Simulation summary

| Compound | Space group | Functional | Result |
|---|---|---|---|
| BaAu<sub>2</sub>Zn<sub>3</sub> intermetallic | C2/m, no. 12 | r2SCAN | average Bader charge of Ba 1.31 e; average Bader charge of Au -1.04 e; average Bader charge of Zn 0.26 e |
| lanthanum sesquisulfide | R-3c, no. 167 | r2SCAN+SOC | SOC-induced valence-band spin splitting 0.00 meV; spin-splitting coefficient α<sub>VB</sub> 0.00 eV Å; conduction-band spin splitting Δ<sub>c</sub> 0.00 meV; conduction band spin splitting parameter α<sub>c</sub> 0.00 eV Å |
| Nd2ReC2 | Pnma | r2SCAN | elastic shear modulus 62.3 GPa; Young's modulus 158 GPa; Poisson's ratio (μ) 0.27; D<sub>calc</sub> 9.03 g/cm³; bulk modulus 113 GPa; Ranganathan–Ostoja-Starzewski anisotropy index 0.30 |
| RbCrSnSe<sub>4</sub> (rubidium chromium tin selenide) | Pm, no. 6 | r2SCAN+rVV10 | effective mass of electrons 0.58 m0 |